[r2SCAN molecular dynamics] Cl-terminated Ge(111) (one Cl per surface Ge atom), recoil ejection of GeCl from the surface, GeCl group with 3 Ge–Ge bonds to the solid and its Ge at 2.16 Å below the outermost atom, launched as a whole with 5.81 eV along the outward normal, 1.25 nm² surface cell, T = 0 K, single trajectory: restoring force on GeCl at 16.56 fs = 2.49 eV/Å, restoring force on GeCl at 34.95 fs = 3.27 eV/Å, restoring force on GeCl at 56.76 fs = 1.59 eV/Å, restoring force on GeCl at 82.99 fs = 0.72 eV/Å, restoring force on GeCl at 114.25 fs = 0.57 eV/Å, restoring force on GeCl at 145.51 fs = 0.57 eV/Å